PBEsol ΔSCF on r2SCAN+rVV10 geometries predicts that a surface Cu atom (bonded to 8 Cu, and to Si of the adsorbate; level with the adsorbate-free surface's top heavy atom) beside reacted SiHCl3 (split into Cl2HSi (on Cu) and Cl (on Cu)) on bare Cu(100) (coverage 0.99 per nm²) (remark: its lab check passed, but had no case like this; other products may be lower) has a Cu 2p3/2 binding energy (referenced to the Fermi level, calibrated to one measured line) of 932.89 eV and a Cu 2p3/2 BE shift from the substrate signal of 0.08 eV.